With MS-PBEl, we obtain for W substituting for Co in B20 CoSi [P213] (1 in 16) (remark: doubtful: it includes the strain energy of another functional's geometry) a substitution energy of 2.5 eV. Calculations on the KCdSbCl6(11-20) surface [P312] (6.8 Å thick film) with r2SCAN yield an ionization potential of 7.5 eV. Calculations on BeZn4Se3Te2 [Imm2] with DD-r²SCANH yield a calculated widest gap near the Fermi level of 2.561 eV and a calculated gap between filled and empty levels of 2.561 eV. Calculations on a thin (001)-oriented layer of Nb2Ru (~10 Å thick, outermost Nb replaced by Al) with HISS yield a density of states within about 0.2 eV of the Fermi level of 0.339 states/eV per atom. With rMS-RPBEl, we obtain for W on the Mo site (W_Mo) in TiTaMoRu [F-43m] (on 1 of 8 sublattice sites) a density of states within about 0.4 eV of the Fermi level of 0.665 states/eV per atom. With r2SCAN, we obtain for PdFe2Cu2Ni2 [P-1] a density of 9.183 g/cm³, a mean distance to the nearest neighbour of 2.475 Å, a lattice constant a of 4.344 Å, a lattice constant b of 4.458 Å, a lattice constant c of 4.527 Å and a mean distance from Cu to its 12 nearest neighbours of 2.566 Å. With rVV10, we obtain for a sheet of BiSF [Pnma] (1 layer) a mean distance to the nearest neighbour of 2.486 Å, a height between the outermost atoms of 3.246 Å, a lattice constant a of 4.078 Å and a lattice constant b of 6.642 Å. With HSE12, we obtain for Al5P2As2Sb [R3m] a calculated band gap of 1.2 eV. Calculations on the (110) surface of CaPtH4 [Immm] (12.0 Å film) with HSE06 yield a distance between the film's outermost nuclei of 10.90 Å and a shortest distance between two atoms of 1.628 Å. With HSE06, we obtain for the Sr2Au2Bi(110) surface [Cmmm] (4.5 Å thick film) a calculated band gap of 0.0 eV. Calculations on a neutral P vacancy in B3N2P [C222] (72-atom cell) with LDA yield a net spin moment of the cell of 1 μB and a largest spin moment on one atom of 0.281 μB. Calculations on B1 cadmium sulfide with HSE06 yield a calculated widest gap near the Fermi level of 1.243 eV and a calculated gap between filled and empty levels of 1.243 eV. In experiments on CdS (wurtzite, P63mc), the band gap is 2.45 eV (direct). With MACE-MPA-0 (machine-learned potential), we obtain for Sc2WBiO8 [Cmmm] a shear modulus (Hill average) of 70.68 GPa, a Young's modulus (Hill average) of 183.3 GPa, a Poisson's ratio (Hill average) of 0.297, a longitudinal speed of sound in a polycrystal of 6.161 km/s, a transverse speed of sound in a polycrystal of 3.312 km/s and an elastic Debye temperature of 466.8 K. With r²SCAN+SOC, we obtain for the Li4UO5(110) surface [I4/m] (14.2 Å thick film) an ionization potential of 5.4 eV. Calculations on Pb substituting for In (site 1 of 8) in In4P3Sb [P1] (1 in 16) with r²SCAN+rVV10 (remark: doubtful: the moment doesn't fit the electron count, so bands are partly filled on this k-mesh) yield a net spin moment of the cell of 0.665 μB and a largest spin moment on one atom of 0.113 μB. With TASK, we obtain for neutral antisite Au on the Se sublattice (Au_Se) in AuGaSe2 [P4_2/m] (supercell of 32 atoms) a net spin moment of the cell of 1 μB and a largest spin moment on one atom of 0.119 μB.